Compound  Symmetry  System  Functional  Result
tetragonal barium strontium titanium oxide (Ba2SrTi3O9)  P4/mmm  under uniaxial strain of -4.5% in the [100] direction  rigid-ion Morse (force field)  energy relative to the unstrained cell 13.09 meV/atom; uniaxial stress, positive in tension -7.758 GPa
monoclinic In4Al2P5Sb  Pm  under uniaxial strain of -4.5% in the [001] direction  DFT-PBEsol  volume 24.3 Å³ per atom
hexagonal HfRuP  -  -  MACE-MPA-0 (machine-learned potential)  formation energy -1.09 eV per atom
hexagonal Ba3SSe2  P-6m2  -  DFT-PBE  bulk modulus 37 GPa